Calculated properties

a Ga dangling bond (backed by three N) near the interface of SiO2 on the polar faces of GaN, 0.7 Å into the GaN from interface 1, the Ga face, (0001), of GaN against SiO2, total charge 0, reaction: among the atoms of Ga-H + H′2, a step that breaks Ga-O, Ga-H and H-H and forms Ga-H and H-H
functional: r²SCAN+rVV10
remark: one path at one site in one model; not checked against measurements
initial state (IS) energy with the noninteracting neutral passivated defect and H$_2$ gas molecule as the reference: -0.14 eV

SiO$_2$ on strained Si$_{0.5}$Ge$_{0.5}$(001), lattice-matched in-plane to Si, Si dangling bond (backed by two Si and one Ge, a centre of the Pb family) near the interface, 0.9 Å into the Si0.5Ge0.5 from interface 1, total charge 0, reaction: Si-H + H′2 → Si-H′ + HH′
functional: RPBE
remark: one path at one site in one model; the same calculation in HSE06 missed its lab check
initial state (IS) energy with the noninteracting neutral passivated defect and H$_2$ gas molecule as the reference: 0.35 eV
transition-state energy relative to the isolated neutral passivated site and gas-phase H$_2$: 2.74 eV